Computed values

Within ωB97X-D3(BJ), the gas-phase silylation HfI4 + SiH2Cl2 → Hf(SiHCl2)I3 + HI (remark: an atom bridges the metal and another atom in the product) is found to have a d(Hf–Si) of the new bond in the first product of 2.64 Å, a Mayer bond order of the new Hf-Si bond in the first product of 0.80 and a q_Hf (Hirshfeld, product 1) of 0.35 e.